First-principles data

formula, space group, theory, result
BaNb(BO3)2, "R-3, No. 148", HSE06, size of the largest magnetic moment inside any niobium atomic sphere 0.50 μB
calcium gallium silicide (Ca3Ga2Si2), "C2/m, No. 12", r2SCAN, Ca 3d partial density of states at the Fermi level per eV per Ca atom 0.30; Ga 4s partial density of states at the Fermi level per eV per Ga atom 0.019; Ga 4p partial density of states at the Fermi level per eV per Ga atom 0.36; Si 3p partial density of states at the Fermi level per eV per Si atom 0.25
VCr4Al, P4/mmm, r²SCAN with spin–orbit coupling, MCA constant 0.16 MJ/m³; E_MAE 0.016 meV per magnetic atom; magnetocrystalline anisotropy field μ₀H_A 1.0 T; hardness parameter κ 1.12; upper bound on (BH)_max 31 kJ/m³; spin magnetization μ₀M 0.40 T
ordered Sr0.5Ca0.5CeAs2, "P2/m, No. 10", r²SCAN+rVV10, mean atomic volume 27.3 Å³/atom
Ba2SrTaO6, C2/m, r2SCAN, nearest-neighbour Ta–O distance 1.99 angstrom; nearest-neighbour Sr–O distance 2.44 angstrom; nearest-neighbour Ba–O distance 2.68 angstrom
TiMnRu2, P4/mmm, r2SCAN, Ti 3d PDOS per atom integrated over occupied states 2.8; barycentre of the filled part of the Ti 3d band referenced to the Fermi energy -2.50 eV; Mn 3d PDOS per atom integrated over occupied states 5.5; barycentre of the filled part of the Mn 3d band referenced to the Fermi energy -2.75 eV; Ru 4d PDOS per atom integrated over occupied states 7.5; barycentre of the filled part of the Ru 4d band referenced to the Fermi energy -2.54 eV
Rb4PoS, "R-3m, No. 166", r²SCAN+rVV10, mean atomic volume 45.6 Å³/atom
LiSrBS3, "Pnma, No. 62", r2SCAN, bulk modulus divided by modulus of rigidity 1.78; longitudinal sound velocity 4.92 km/s; transverse speed of sound 2.79 km/s; average acoustic velocity 3.10 km/s; Debye temp. 339 K; lower limit of lattice thermal conductivity 0.79 W/mK
LaYAgSn, F-43m, r2SCAN, nearest-neighbour La–Sn distance 3.29 angstrom; nearest-neighbour Y–Ag distance 3.29 angstrom
BiNpCl6, R-3, r²SCAN+rVV10, effective mass of conduction electrons within the a–b plane 14 mₑ; electron effective mass along the c axis 12 mₑ
CH2HgN5, "P21/c, No. 14", r²SCAN+rVV10, B0 30 GPa
C13H14N2O3S, "P-1, No. 2", r²SCAN+rVV10, valence-band separation Ev1 − Ev2 0.07 eV
NbIrGa, P-6m2, r2SCAN, "CIELAB lightness L* 79; colour parameter a* -4; CIELAB b* (+ yellow, − blue) -4; chroma C* 5"
Ca3Ni4Cu4, I-43m, r2SCAN, mean atomic volume 17.0 Å³/atom
C8H10ClN3O2, "P-1, No. 2", r²SCAN+rVV10, convex hull distance ΔE_hull 186 meV per atom; atomisation energy per atom 4.76 eV/atom; ρ_calc 1.57 g/cm³
palladium gold telluride (Pd7AuTe2), "I4/mmm, No. 139", r2SCAN, ε′(633 nm) -4.8; imaginary relative permittivity (2nk) at 633 nm 22